compound	space group	case	measured	method	remark	result
trigonal Ca2SbCl(11-20) surface	P3m1	d_slab = 6.9 Å	-	PET-OMAD-S (machine-learned potential)	-	γ_surf 0.51 J m⁻²
tetragonal SrBaH4(101) surface	P4/mmm	d_slab = 3.5 Å	-	HSEsol	-	ionisation energy 5.03 eV
orthorhombic LiC(100) surface	Immm	d_slab = 10.9 Å	-	LDA	-	conduction band minimum below the vacuum level 3.10 eV
TiSiO4	Cmmm	(010) surface, 15.6 Å film	-	rigid-ion Morse (force field)	-	γ_surf 1.72 J m⁻²
orthorhombic TiWSi4	F222	-	-	PW91	doubtful: it includes the strain energy of another functional's geometry	ΔH_f -0.38 eV/atom
cubic Sc2PtZn	Fm-3m	-	-	PBEsol	-	ΔH_f -0.82 eV/atom
1T-SnSe2	P-3m1	sheet, 4 layers	SnSe2 (P-3m1): electron affinity 5.18 eV (n-type)	HSE06@PBE	-	conduction band minimum below the vacuum level 5.15 eV
cubic vanadium (V)	Im-3m	-	-	PBEsol	-	average DOS within approximately ±0.2 eV of the Fermi level 1.703 states/eV per atom; mean magnitude of the group velocity on the Fermi surface 4.101 10⁵ m/s
cubic barium stannate	-	-	band gap 3.0 eV (perovskite, approximate)	HSE06@PBE	-	theoretical band gap 2.09 eV
TaVN2	P-6	-	-	PBE	-	volume 10.4 Å3/atom
delta-titanium hydride(111) surface	Fm-3m	d_slab = 10.2 Å	-	PBE	-	z_max − z_min of the slab's atomic positions 9.426 Å; separation of the closest pair of atoms 1.897 Å
theta-aluminum oxide(001) surface	-	d_slab = 5.5 Å	Al2O3 (phase not stated): mean surface energy 0.9 J/m²	PBEsol	-	γ_surf 1.13 J m⁻²
tetragonal TaVN	P4/nmm	neutral vanadium on the Ta site, 24-atom simulation cell, with respect to the elemental phases	-	SCAN	doubtful: it includes the strain energy of another functional's geometry	E_form 0.27 eV
InAl3Ga2N6	P1	-	-	PBE	doubtful: it includes the strain energy of another functional's geometry	mixing enthalpy with respect to R3 InGa5N6 and R3 InAl5N6 1.362 meV atom⁻¹
silica (SiO2)	-	slab model of the (110) surface, around 11 angstroms thick, outermost oxygen swapped out for selenium	-	LDA	-	ionisation energy 6.64 eV
In5GaN6	P31m	(10-10) surface, 15.6 Å film	-	optB88-vdW	-	theoretical band gap 0.28 eV